Formula, Method, Remark, Reaction energy for separately adsorbed reactants and products [eV]
the reaction SiH2I* → SiH2* + I* on Si-terminated NiSi2(111), r2SCAN+rVV10//rev-vdW-DF2, not checked against measurements, -0.19
splitting of chemisorbed SiF₃N(CH₃)₂ into adsorbed SiF₂N(CH₃)₂ and a fluorine adatom on Si-terminated CoSi₂(111), rev-vdW-DF2, not checked against measurements, -0.72